1. gas-phase dissociative electron attachment e⁻ + GeHMe3 → GeHMe2 + CH3⁻: CCSD(T)//ωB97X-D3(BJ) (remark: not checked against measurements) thermochemical threshold energy at 0 K 3.38 eV
2. Pt–Cl bond cleavage on electron attachment to gas-phase PtCl giving Cl⁻ and neutral Pt: PBE0-D3(BJ)//ωB97X-D3(BJ) (remark: not checked against measurements; a ground state's spin is unsure) thermochemical threshold energy at 0 K -0.18 eV